{"compound": "interstitial O in amorphous InGaZnO4 of low density (4.75 g/cm³)", "method": "DFT (r2SCAN)", "remark": "a learned potential made the glass; not checked against measurements, and a related check on crystals missed", "site-to-site standard deviation of the 0/-2 thermodynamic transition level [eV]": 0.16, "RMS deviation of E(0/-2) − EV from its site average [eV]": 0.24}